Calculated properties

compound	functional	result
C2H6/Ru(0001)	rev-vdW-DF2	ΔE_ZPE,ads -0.02 eV; Bader charge on the adsorbate (net) -0.01 e; work-function difference between the surface with and without the adsorbate, one adsorbate per 1.02 nm² -0.43 eV; maximum harmonic vibrational wavenumber of the adsorbate 3016 cm^-1
SiCl3OCH(CH3)2 adsorbed on Si-terminated C49-TiSi2(021) (axes a < c < b)	rev-vdW-DF2	ΔE_ZPE,ads 0.01 eV; Bader charge on the adsorbate (net) -0.08 e; work-function difference between the surface with and without the adsorbate, one adsorbate per 1.36 nm² 0.12 eV; maximum harmonic vibrational wavenumber of the adsorbate 3022 cm^-1
cyclo[CH(CH2CH3)CH2CH2CH2CH2](ads) on Mo(110)	rev-vdW-DF2	ΔE_ZPE,ads -0.08 eV; Bader charge on the adsorbate (net) -0.10 e; work-function difference between the surface with and without the adsorbate, one adsorbate per 1.12 nm² -0.75 eV; maximum harmonic vibrational wavenumber of the adsorbate 3017 cm^-1
SiI3N(CH3)2 adsorbed on Si-terminated t-MoSi2(112)	rev-vdW-DF2	ΔE_ZPE,ads 0.03 eV; Bader charge on the adsorbate (net) -0.06 e; work-function difference between the surface with and without the adsorbate, one adsorbate per 1.24 nm² -0.61 eV; maximum harmonic vibrational wavenumber of the adsorbate 3034 cm^-1